DFT results

According to GFN1-xTB (tight binding), NbWMoSe6 (space group Cm) (at 2 GPa) has a density of states within about 0.2 eV of the Fermi level of 0.682 states/eV per atom.
At the DFT-r2SCAN level, HfRh4In2Si (space group P4/mmm) (-1% biaxial strain in the (001) plane) shows a density of states within about 0.2 eV of the Fermi level of 0.427 states/eV per atom, an energy relative to the unstrained cell of 2.008 meV/atom and a mean in-plane stress, positive in tension of -2.034 GPa.
At the OFR2 level, Sn₄CSi₃ (space group Amm2, #38) (+0.5% isotropic strain within the (001) plane) shows a density of states within about 0.2 eV of the Fermi level of 0.102 states/eV per atom.
According to BLYP, ordered Zr₀.₈Ti₀.₂S (space group C2/m, #12) has a density of states within about 0.2 eV of the Fermi level of 0.608 states/eV per atom.
At the DFT-PBEsol level, Al₂MoV₃C₂ (space group P3m1, #156) shows a density of states within about 0.2 eV of the Fermi level of 0.567 states/eV per atom.
At the DFT-r2SCAN level, ZnAu₅Ag₄ (space group P2/m, #10) (uniaxial strain ∥ [100]: +0.5%) shows a density of states within about 0.2 eV of the Fermi level of 0.262 states/eV per atom.
At the DFT-r2SCAN level, NbO (space group Pm-3m) shows a density of states within about 0.2 eV of the Fermi level of 0.333 states/eV per atom.
According to DFT-PBEsol, Fe₃C₂ (space group Cmcm, #63) has a density of states within about 0.2 eV of the Fermi level of 0.642 states/eV per atom, a spin polarisation near the Fermi level of -54.57 %, a shear modulus (Hill average) of 105.8 GPa, a Young's modulus (Hill average) of 284.3 GPa, a largest spin moment on one atom of 1.623 μB and a Poisson's ratio (Hill average) of 0.344.
According to DFT-PBEsol, Al₃Ru₄Nb (space group Cmmm, #65) (-0.8% isotropic strain within the (100) plane) has a density of states within about 0.2 eV of the Fermi level of 0.465 states/eV per atom, an energy relative to the unstrained cell of 2.395 meV/atom and a mean in-plane stress, positive in tension of -3.545 GPa.
According to revTPSS, Hf2SnS4Te2 (space group P3m1) (-2.4% biaxial strain in the (0001) plane) has a density of states within about 0.2 eV of the Fermi level of 0.293 states/eV per atom.
According to DFT-PBEsol, Au3BiSe4 (space group C2/m) has a density of states within about 0.2 eV of the Fermi level of 0.287 states/eV per atom.
At the DFT (LDA) level, In₃Zn₃Ag₂ (space group R32, #155) (remark: doubtful) shows a density of states within about 0.2 eV of the Fermi level of 0.184 states/eV per atom.
At the DFT-PBEsol level, Y₂LaCaTe₄ (space group P2/m, #10) (uniaxial strain ∥ [001]: +0.8%) shows a density of states within about 0.2 eV of the Fermi level of 0.524 states/eV per atom, an energy relative to the unstrained cell of 0.249 meV/atom and a uniaxial stress, positive in tension of 0.339 GPa.
At the DFT-HSE06 level, Ni₂RuAlC (space group P4/mmm, #123) shows a density of states within about 0.2 eV of the Fermi level of 0.305 states/eV per atom.
According to DFT-r2SCAN, SnTi₃ (space group Cmcm, #63) (at p = 8 GPa) has a density of states within about 0.2 eV of the Fermi level of 0.806 states/eV per atom.
At the vdW-DF level, WNb₃Ta₄ (space group P4/mmm, #123) (uniaxial strain ∥ [100]: +1.6%) shows a density of states within about 0.2 eV of the Fermi level of 1.271 states/eV per atom.
At the DFT-PBEsol level, Hf4IrNi3 (space group R-3m) shows a density of states within about 0.2 eV of the Fermi level of 0.929 states/eV per atom.
At the DFT-PBEsol level, PtCo₂Fe₅ (space group R3m, #160) shows a density of states within about 0.2 eV of the Fermi level of 0.893 states/eV per atom, a spin polarisation near the Fermi level of -58.73 % and a largest spin moment on one atom of 2.742 μB.
According to rev-vdW-DF2, germanium carbide (space group P3m1, #156) (-3% isotropic strain within the (0001) plane) has a density of states within about 0.2 eV of the Fermi level of 0.181 states/eV per atom, an energy relative to the unstrained cell of 22.80 meV/atom and a mean in-plane stress, positive in tension of -10.30 GPa.
At the mTASK level, TiP (space group Fm-3m) shows a density of states within about 0.2 eV of the Fermi level of 0.585 states/eV per atom and a mean Fermi velocity of 6.130 10⁵ m/s.
At the TM level, Sc₄S (space group Cmce, #64) shows a density of states within about 0.2 eV of the Fermi level of 1.348 states/eV per atom.
According to DFT-PBEsol, In₂B₂As₃Sb (space group Fmm2, #42) has a density of states within about 0.2 eV of the Fermi level of 0.098 states/eV per atom.
At the DFT-r2SCAN level, Au₇PtZr (space group Imm2, #44) shows a density of states within about 0.2 eV of the Fermi level of 0.500 states/eV per atom, a shear modulus (Hill average) of 18.19 GPa, a Young's modulus (Hill average) of 52.47 GPa, a Poisson's ratio (Hill average) of 0.442, a longitudinal speed of sound in a polycrystal of 3.182 km/s and a transverse speed of sound in a polycrystal of 1.024 km/s.
At the DFT-PBEsol level, CrNb₃N₄ (space group R3̄m, #166) (at the lattice parameters of Hf₃CrN₄) (remark: doubtful) shows a density of states within about 0.2 eV of the Fermi level of 0.522 states/eV per atom and a largest spin moment on one atom of 2.326 μB.